{"compound": "CuGaS2", "space_group": "P-6m2", "method": "SevenNet-0 (machine-learned potential)", "remark": "doubtful: it includes the strain energy of another functional's geometry", "formation energy per atom [eV atom⁻¹]": -0.26}
{"compound": "ZrN", "space_group": "P63/mmc", "method": "GGA-PBE", "remark": "doubtful", "mean carrier speed at the Fermi energy [10⁵ m/s]": 4.615}